Computed values

Crystal & Case & Method & Remark & Vertical emission energy if radiative (hole capture at charge 0) [eV] & Vertical photoionization energy (hole release from charge +1) [eV] \\
\hline
baddeleyite (ZrO2) & Bi-on-Zr substitution (Bi_Zr), net spin 0 μB at charge +1 and 1 μB at charge 0 & r2SCAN meta-GGA & one charge is never the lowest (negative U); the host also self-traps holes; such energies were too low in their lab check & 0.51 & 2.39 \\